Calculated properties

At the rev-vdW-DF2 level, the decomposition of surface-bound BCl2 to surface-bound BCl and chlorine adatom on Ni(111) shows a B–Cl distance in the transition state, breaking bond of 2.02 Å, a modulus of the imaginary harmonic frequency of the transition structure on a rigid slab of 57 1/cm, a net atomic Bader charges summed over the adsorbate in the transition state of -0.28 e and a zero-point energy correction to the forward activation energy of -0.01 eV.

At the rev-vdW-DF2 level, the decomposition of surface-bound BH2Cl to surface-bound BH2 and chlorine adatom on Mo(321) shows a B–Cl distance in the transition state, breaking bond of 2.23 Å, a modulus of the imaginary harmonic frequency of the transition structure on a rigid slab of 231 1/cm, a net atomic Bader charges summed over the adsorbate in the transition state of -0.92 e and a zero-point energy correction to the forward activation energy of -0.04 eV.